Relaxed structures from a DFT study of Ge on Al's site next to a vacancy of O in Al2O3 (R-3c)

They can include metastable forms and reference structures, such as a clean host or a free molecule. Learned potentials proposed many of the starting structures, and made any amorphous part.

A periodic cell (Al75GeO113, charge -1), relaxed in HSE06:
189
Lattice="4.7596 10.9917 -4.3321 7.1393 -9.6178 -4.3321 -11.8989 -1.374 -4.3321" pbc="T T T"
Al 0.008 -0.01 -11.069
Al -0.008 -2.76 -10.593
Al 2.424 1.326 -10.596
Al -2.347 1.427 -10.574
O -0.925 -4.133 -9.751
O 1.648 -2.867 -9.754
O -3.09 -2.839 -9.804
O 1.469 -0.031 -9.752
O 6.236 0 -9.756
O -3.146 5.403 -9.759
O -3.123 -5.395 -9.748
O -0.728 -1.285 -9.749
O 4.034 -1.265 -9.75
O -3.288 0.025 -9.747
O -0.705 1.207 -9.73
O 4.076 1.242 -9.75
O 1.829 2.746 -9.673
O -3.041 2.912 -9.713
Al -2.36 6.873 -8.955
Al -0.009 -5.5 -8.902
Al -2.393 -1.383 -8.911
Al 2.391 -1.384 -8.912
Al 7.142 -1.376 -8.919
Al 4.779 2.741 -8.904
Al -4.757 2.751 -8.907
Al -4.814 -5.431 -8.809
Al 0.135 2.618 -8.847
Al -4.761 -8.262 -8.434
Al -2.399 -4.133 -8.437
Al 2.374 -4.126 -8.425
Al -0.008 -0.05 -8.423
Al -4.747 -0.012 -8.41
Al 4.769 0.007 -8.43
Al 9.522 0.01 -8.424
Al -2.438 4.085 -8.373
Al 2.417 4.089 -8.387
Al -4.751 8.236 -8.432
O -6.398 -5.456 -7.902
O -4.018 -4.186 -7.712
O -3.826 -9.635 -7.578
O -1.633 -8.369 -7.586
O 0.732 -6.759 -7.585
O -1.464 -5.512 -7.573
O 3.298 -5.502 -7.603
O 0.722 -4.236 -7.582
O 5.487 -4.234 -7.602
O -6.431 -2.613 -7.604
O -1.651 -2.643 -7.597
O 3.102 -2.623 -7.614
O 7.869 -2.627 -7.606
O -3.842 -1.39 -7.583
O 0.92 -1.39 -7.581
O 5.683 -1.361 -7.616
O 10.446 -1.375 -7.593
O -6.409 -0.092 -7.591
O -1.653 -0.122 -7.579
O 3.111 -0.108 -7.587
O 7.873 -0.097 -7.591
O -4.025 1.493 -7.582
O 5.512 1.49 -7.582
O 10.254 1.503 -7.581
O -6.218 2.749 -7.582
O -1.443 2.744 -7.561
O 8.076 2.78 -7.57
O -4.055 4.009 -7.567
O 5.497 4.015 -7.578
O -1.613 5.55 -7.644
O -6.411 5.605 -7.584
O 3.113 5.603 -7.578
O -3.828 6.856 -7.589
O 0.92 6.858 -7.584
O -6.406 8.125 -7.584
O -4.015 9.719 -7.583
O -6.396 -8.308 -7.543
O -4.041 -6.855 -7.508
O 0.743 1.432 -7.548
O 3.341 2.733 -7.549
O 0.816 3.972 -7.463
O -1.66 8.126 -7.549
Al -7.156 -6.666 -6.871
Al 4.764 -2.738 -6.779
Al -2.356 -6.898 -6.712
Al 2.384 -6.862 -6.743
Al -4.776 -2.902 -6.745
Al -0.023 -2.755 -6.74
Al 9.507 -2.748 -6.74
Al -7.144 1.376 -6.737
Al -2.373 1.363 -6.733
Al 2.402 1.361 -6.716
Al 7.164 1.388 -6.733
Al -4.767 5.506 -6.733
Al 0.02 5.479 -6.732
Al 4.756 5.497 -6.74
Al -2.355 9.613 -6.738
Al 2.387 -9.615 -6.264
Al -0.004 -5.496 -6.261
Al -7.113 -1.379 -6.257
Al -2.416 -1.394 -6.27
Al 2.362 -1.375 -6.27
Al 7.142 -1.361 -6.272
Al -4.765 2.747 -6.251
Al 4.774 2.75 -6.254
Al -2.379 6.879 -6.275
Al 2.379 6.872 -6.266
Al 7.106 6.89 -6.272
Al 4.768 -5.466 -6.246
Al 0.009 2.749 -6.224
Al -9.531 2.756 -6.245
Ge -4.968 -6.403 -5.799
O 3.941 -3.971 -5.532
O 6.193 -2.704 -5.495
O 4.032 -9.718 -5.412
O 1.668 -8.127 -5.413
O 6.402 -8.131 -5.404
O -0.888 -6.866 -5.405
O 3.843 -6.848 -5.407
O -3.143 -5.718 -5.369
O 1.643 -5.606 -5.426
O 6.43 -5.611 -5.426
O -0.76 -4.023 -5.419
O -5.536 -3.875 -5.375
O -3.302 -2.768 -5.424
O -8.083 -2.737 -5.421
O 1.425 -2.744 -5.428
O -10.257 -1.481 -5.415
O -0.75 -1.489 -5.418
O -5.49 -1.427 -5.41
O 4.009 -1.445 -5.442
O -7.864 0.113 -5.419
O -3.105 0.116 -5.417
O 1.649 0.104 -5.407
O 6.42 0.132 -5.425
O -10.438 1.368 -5.41
O -5.682 1.386 -5.412
O -0.919 1.372 -5.405
O 3.846 1.38 -5.41
O -7.87 2.636 -5.415
O -3.108 2.637 -5.417
O 1.66 2.617 -5.386
O 6.427 2.652 -5.419
O -5.493 4.236 -5.414
O -0.728 4.232 -5.405
O 4.035 4.234 -5.411
O -3.295 5.494 -5.435
O 1.466 5.506 -5.398
O 6.218 5.498 -5.418
O -0.73 6.747 -5.434
O 4.031 6.758 -5.416
O 1.653 8.361 -5.421
O 6.395 8.363 -5.42
O 3.833 9.623 -5.414
Al 4.754 -8.233 -4.562
Al -2.434 -4.155 -4.59
Al 2.359 -4.107 -4.601
Al -9.513 -0.001 -4.574
Al -4.757 0.005 -4.577
Al -0.006 -0.01 -4.571
Al 4.769 0.024 -4.569
Al -2.382 4.123 -4.568
Al 2.383 4.123 -4.563
Al 4.752 8.248 -4.573
Al 4.699 -2.67 -4.177
Al 2.378 -6.857 -4.097
Al -0.032 -2.75 -4.097
Al -4.79 -2.743 -4.123
Al -7.133 1.371 -4.095
Al -2.379 1.377 -4.089
Al 2.373 1.378 -4.075
Al 0.004 5.497 -4.091
Al 4.757 5.496 -4.091
O 3.067 -5.357 -3.269
O 0.897 -4.116 -3.255
O 3.065 -2.832 -3.281
O -4.031 -1.261 -3.253
O 0.712 -1.259 -3.252
O 0.925 4.121 -3.254
O -1.664 -2.863 -3.247
O -6.21 0.01 -3.242
O -1.465 0.002 -3.245
O 3.296 0.016 -3.248
O -4.026 1.268 -3.248
O 0.718 1.265 -3.238
O -1.655 2.862 -3.248
O 3.107 2.865 -3.242
O 3.109 5.386 -3.248
Al -2.387 -1.378 -2.411
Al 2.372 -1.355 -2.413
Al -0.007 2.764 -2.4
Al -0.009 0.006 -1.924

A periodic cell (Al75GeO113, charge -2, net moment 1 μB), relaxed in HSE06:
189
Lattice="4.7596 10.9917 -4.3321 7.1393 -9.6178 -4.3321 -11.8989 -1.374 -4.3321" pbc="T T T"
Al 0.002 -0.011 -11.106
Al 0.004 -2.753 -10.599
Al -2.358 1.35 -10.581
Al 2.392 1.377 -10.603
O -0.652 1.316 -9.865
O -3.113 -5.385 -9.753
O -0.912 -4.153 -9.804
O 1.658 -2.873 -9.754
O -0.683 -1.263 -9.82
O -3.311 -0.01 -9.761
O 1.504 -0.009 -9.773
O 1.674 2.859 -9.758
O -0.918 4.119 -9.758
O -3.109 -2.847 -9.744
O 4.033 -1.272 -9.741
O 6.196 0 -9.713
O 4.03 1.262 -9.742
O -3.093 2.846 -9.749
O -3.126 5.357 -9.741
Al -4.756 -5.494 -8.897
Al -0.001 -5.483 -8.909
Al 2.397 -1.395 -8.897
Al 7.142 -1.378 -8.895
Al -4.748 2.747 -8.894
Al 0.021 2.751 -8.932
Al 4.761 2.75 -8.904
Al -2.414 6.849 -8.901
Al -2.313 -1.355 -8.769
Al 0.095 0.007 -8.503
Al -4.757 -8.244 -8.429
Al -2.383 -4.107 -8.432
Al 2.363 -4.124 -8.406
Al -4.761 0.019 -8.426
Al 4.77 0 -8.409
Al 9.519 -0.007 -8.438
Al -2.372 4.117 -8.428
Al 2.394 4.13 -8.43
Al -4.762 8.235 -8.431
O -1.523 0.032 -7.887
O -1.607 -2.684 -7.713
O -3.821 -9.627 -7.614
O -6.412 -8.356 -7.607
O -1.657 -8.353 -7.583
O -4.029 -6.765 -7.585
O 0.725 -6.754 -7.579
O -6.221 -5.514 -7.593
O -1.463 -5.502 -7.594
O 3.303 -5.489 -7.565
O -4.047 -4.242 -7.59
O 0.718 -4.225 -7.581
O 5.497 -4.231 -7.578
O -6.406 -2.642 -7.583
O 3.129 -2.645 -7.587
O 7.874 -2.639 -7.574
O 0.96 -1.373 -7.604
O 5.69 -1.376 -7.569
O 10.448 -1.38 -7.605
O -6.421 -0.11 -7.579
O 3.131 -0.117 -7.579
O 7.87 -0.115 -7.587
O -4.017 1.504 -7.588
O 0.782 1.504 -7.615
O 5.499 1.489 -7.573
O 10.25 1.483 -7.607
O -6.216 2.744 -7.578
O 8.066 2.745 -7.584
O -1.411 2.776 -7.604
O 3.319 2.751 -7.584
O -4.021 4.004 -7.579
O 0.75 4.018 -7.58
O 5.495 4.012 -7.579
O -6.404 5.6 -7.591
O -1.662 5.588 -7.56
O 3.115 5.603 -7.581
O -3.852 6.854 -7.581
O -6.403 8.125 -7.615
O -4.025 9.722 -7.585
O -3.886 -1.292 -7.519
O 0.91 6.831 -7.526
O -1.679 8.098 -7.549
Al -2.21 1.312 -6.859
Al -7.133 -6.883 -6.741
Al -2.378 -6.861 -6.738
Al 2.374 -6.873 -6.735
Al -4.728 -2.739 -6.692
Al -0.125 -2.664 -6.743
Al 4.768 -2.746 -6.728
Al 9.527 -2.739 -6.734
Al -7.14 1.371 -6.733
Al 2.405 1.365 -6.742
Al 7.159 1.369 -6.728
Al -4.762 5.476 -6.73
Al -0.005 5.486 -6.723
Al 4.76 5.501 -6.744
Al -2.389 9.598 -6.721
Al -4.764 -5.485 -6.251
Al 0.004 -5.463 -6.268
Al 4.764 -5.497 -6.252
Al -7.177 -1.401 -6.264
Al 4.773 2.749 -6.257
Al -9.523 2.753 -6.259
Al 0.052 2.774 -6.271
Al -2.38 6.86 -6.253
Al 2.373 6.864 -6.267
Al 7.136 6.859 -6.263
Al 2.383 -9.632 -6.231
Al 2.365 -1.401 -6.249
Al 7.158 -1.369 -6.241
Al -4.723 2.706 -6.243
Ge -2.977 -0.612 -5.725
O 4.034 -9.732 -5.411
O 1.651 -8.14 -5.404
O 6.408 -8.142 -5.438
O -0.907 -6.865 -5.419
O 3.84 -6.872 -5.413
O -3.105 -5.636 -5.414
O 1.656 -5.621 -5.413
O 6.419 -5.611 -5.418
O -5.577 -4.086 -5.408
O -0.737 -4.013 -5.42
O 4.052 -4.02 -5.408
O -3.466 -2.937 -5.364
O -8.104 -2.773 -5.415
O 1.533 -2.792 -5.407
O 6.222 -2.75 -5.416
O -10.25 -1.488 -5.415
O -0.52 -1.512 -5.381
O 4.037 -1.491 -5.413
O -7.89 0.108 -5.42
O 1.688 0.126 -5.418
O 6.41 0.113 -5.415
O -10.443 1.373 -5.422
O -5.731 1.379 -5.4
O -0.831 1.445 -5.413
O 3.858 1.375 -5.413
O -7.885 2.641 -5.412
O 1.687 2.647 -5.42
O 6.414 2.643 -5.413
O -3.099 2.668 -5.385
O -5.479 4.218 -5.414
O -0.715 4.244 -5.412
O 4.041 4.232 -5.415
O -3.302 5.499 -5.408
O 1.467 5.488 -5.397
O 6.222 5.487 -5.415
O -0.733 6.755 -5.395
O 4.032 6.751 -5.422
O 1.659 8.341 -5.393
O 6.401 8.337 -5.42
O 3.829 9.621 -5.442
O -5.648 -1.587 -5.347
Al 4.763 -8.248 -4.574
Al -2.387 -4.107 -4.596
Al 2.396 -4.135 -4.575
Al -9.526 -0.008 -4.581
Al -0.003 -0.004 -4.627
Al 4.771 -0.008 -4.569
Al -2.373 4.149 -4.569
Al 2.395 4.123 -4.568
Al 4.754 8.241 -4.588
Al -4.908 -0.077 -4.515
Al 2.383 -6.878 -4.091
Al -4.784 -2.816 -4.073
Al 0.023 -2.727 -4.124
Al 4.769 -2.75 -4.083
Al -7.164 1.396 -4.093
Al 2.382 1.367 -4.098
Al -2.401 1.456 -4.121
Al 0.013 5.498 -4.085
Al 4.767 5.491 -4.091
O -1.661 -2.865 -3.257
O -1.52 0.008 -3.33
O 3.108 5.378 -3.256
O 3.112 -5.396 -3.249
O 0.927 -4.126 -3.25
O 3.123 -2.873 -3.234
O 0.737 -1.256 -3.21
O -6.262 0.008 -3.22
O 3.298 -0.012 -3.249
O -4.04 1.259 -3.226
O 0.729 1.258 -3.249
O -1.646 2.88 -3.24
O 3.108 2.856 -3.248
O 0.925 4.116 -3.247
O -4.122 -1.343 -3.115
Al -2.406 -1.384 -2.437
Al 2.371 -1.392 -2.403
Al 0.005 2.742 -2.41
Al 0.009 -0.009 -1.95

A periodic cell (Al75GeO113, charge -2, net moment 1 μB), relaxed in HSE06:
189
Lattice="4.7596 10.9917 -4.3321 7.1393 -9.6178 -4.3321 -11.8989 -1.374 -4.3321" pbc="T T T"
Al 0.001 -0.008 -11.108
Al 0.002 -2.75 -10.601
Al -2.36 1.353 -10.583
Al 2.391 1.38 -10.605
O -0.653 1.318 -9.866
O -3.114 -5.383 -9.755
O -0.913 -4.15 -9.806
O 1.657 -2.87 -9.756
O -0.685 -1.26 -9.822
O -3.312 -0.007 -9.763
O 1.503 -0.006 -9.775
O -3.094 2.848 -9.751
O 1.673 2.862 -9.76
O -0.919 4.122 -9.76
O -3.11 -2.844 -9.746
O 4.032 -1.269 -9.743
O 6.195 0.003 -9.715
O 4.029 1.265 -9.744
O -3.127 5.36 -9.743
Al -4.758 -5.491 -8.9
Al -0.003 -5.481 -8.911
Al 2.396 -1.392 -8.899
Al 7.141 -1.375 -8.897
Al -4.749 2.75 -8.896
Al 0.02 2.754 -8.934
Al 4.759 2.753 -8.906
Al -2.415 6.851 -8.903
Al -2.314 -1.353 -8.771
Al 0.093 0.01 -8.505
Al -4.758 -8.242 -8.431
Al -2.384 -4.104 -8.434
Al 2.362 -4.121 -8.408
Al -4.762 0.022 -8.428
Al 4.769 0.002 -8.411
Al 9.518 -0.004 -8.44
Al -2.373 4.12 -8.43
Al 2.393 4.133 -8.432
Al -4.763 8.238 -8.433
O -1.525 0.035 -7.889
O -1.608 -2.682 -7.715
O -3.822 -9.624 -7.616
O -6.413 -8.353 -7.609
O -1.658 -8.351 -7.585
O -4.03 -6.763 -7.587
O 0.724 -6.751 -7.581
O -6.222 -5.511 -7.595
O -1.464 -5.499 -7.596
O 3.301 -5.486 -7.567
O -4.048 -4.239 -7.592
O 0.717 -4.222 -7.583
O 5.496 -4.228 -7.58
O -6.407 -2.639 -7.586
O 3.128 -2.643 -7.589
O 7.873 -2.636 -7.576
O 0.959 -1.37 -7.606
O 5.689 -1.374 -7.571
O 10.447 -1.377 -7.607
O -6.423 -0.108 -7.581
O 3.13 -0.114 -7.581
O 7.869 -0.112 -7.589
O -4.018 1.507 -7.59
O 0.781 1.507 -7.617
O 5.498 1.492 -7.575
O 10.248 1.485 -7.609
O -6.217 2.747 -7.58
O 8.065 2.748 -7.586
O -1.412 2.779 -7.607
O 3.318 2.754 -7.586
O -4.022 4.007 -7.581
O 0.749 4.02 -7.582
O 5.494 4.014 -7.581
O -6.405 5.603 -7.593
O -1.663 5.59 -7.562
O 3.114 5.606 -7.583
O -3.853 6.856 -7.583
O -6.404 8.128 -7.617
O -1.68 8.101 -7.551
O -4.026 9.724 -7.587
O -3.887 -1.289 -7.522
O 0.909 6.833 -7.528
Al -2.211 1.315 -6.861
Al -7.134 -6.88 -6.743
Al -2.379 -6.858 -6.74
Al 2.373 -6.87 -6.737
Al -4.73 -2.736 -6.694
Al -0.126 -2.661 -6.745
Al 4.767 -2.743 -6.73
Al 9.526 -2.736 -6.736
Al -7.142 1.374 -6.735
Al 2.404 1.368 -6.744
Al 7.158 1.372 -6.73
Al -4.763 5.478 -6.732
Al -0.006 5.488 -6.725
Al 4.759 5.503 -6.746
Al -2.39 9.601 -6.723
Al -4.765 -5.483 -6.253
Al 0.003 -5.461 -6.27
Al 4.763 -5.495 -6.254
Al -7.179 -1.398 -6.266
Al 2.364 -1.399 -6.251
Al -9.524 2.756 -6.261
Al 0.05 2.777 -6.273
Al 4.771 2.752 -6.259
Al -2.382 6.863 -6.255
Al 2.372 6.867 -6.269
Al 7.135 6.862 -6.265
Al 2.381 -9.629 -6.233
Al 7.157 -1.366 -6.243
Al -4.725 2.709 -6.245
Ge -2.979 -0.609 -5.727
O 4.033 -9.729 -5.414
O 1.65 -8.137 -5.407
O 6.407 -8.139 -5.44
O -0.909 -6.862 -5.422
O 3.839 -6.87 -5.415
O -3.106 -5.633 -5.416
O 1.655 -5.618 -5.415
O 6.417 -5.609 -5.42
O -5.578 -4.083 -5.41
O -0.738 -4.011 -5.422
O 4.051 -4.017 -5.41
O -3.467 -2.934 -5.366
O -8.105 -2.77 -5.417
O 1.532 -2.79 -5.409
O 6.221 -2.747 -5.418
O -10.251 -1.485 -5.417
O -0.52 -1.51 -5.384
O 4.036 -1.488 -5.415
O -7.891 0.111 -5.422
O 1.687 0.129 -5.42
O 6.409 0.116 -5.418
O -10.444 1.376 -5.424
O -5.733 1.382 -5.402
O -0.833 1.447 -5.415
O 3.856 1.378 -5.415
O -7.887 2.644 -5.414
O 1.686 2.65 -5.422
O 6.412 2.646 -5.416
O -3.101 2.671 -5.387
O -5.48 4.221 -5.416
O -0.716 4.246 -5.414
O 4.04 4.235 -5.417
O -3.303 5.502 -5.41
O 1.465 5.491 -5.399
O 6.221 5.49 -5.417
O -0.734 6.757 -5.397
O 4.031 6.753 -5.424
O 1.658 8.344 -5.395
O 6.4 8.34 -5.422
O 3.828 9.624 -5.444
O -5.649 -1.584 -5.349
Al 4.762 -8.245 -4.576
Al -2.388 -4.104 -4.598
Al 2.395 -4.133 -4.577
Al -9.527 -0.005 -4.583
Al -0.004 -0.001 -4.629
Al 4.77 -0.005 -4.571
Al 2.394 4.126 -4.57
Al -2.374 4.151 -4.571
Al 4.753 8.244 -4.59
Al -4.91 -0.074 -4.517
Al 2.382 -6.875 -4.093
Al -4.785 -2.813 -4.075
Al 0.022 -2.725 -4.126
Al 4.768 -2.747 -4.085
Al -7.165 1.399 -4.095
Al 2.381 1.37 -4.1
Al -2.402 1.459 -4.123
Al 0.012 5.501 -4.087
Al 4.766 5.493 -4.093
O 3.111 -5.393 -3.251
O 0.926 -4.123 -3.252
O -1.662 -2.862 -3.259
O -1.521 0.011 -3.331
O 3.297 -0.009 -3.251
O 0.728 1.26 -3.251
O 3.107 2.858 -3.25
O 3.107 5.381 -3.259
O 3.122 -2.871 -3.236
O 0.735 -1.253 -3.212
O -6.263 0.01 -3.222
O -4.041 1.261 -3.228
O -1.647 2.883 -3.242
O 0.924 4.119 -3.249
O -4.123 -1.34 -3.117
Al -2.407 -1.381 -2.439
Al 2.37 -1.389 -2.405
Al 0.004 2.744 -2.412
Al 0.008 -0.007 -1.952
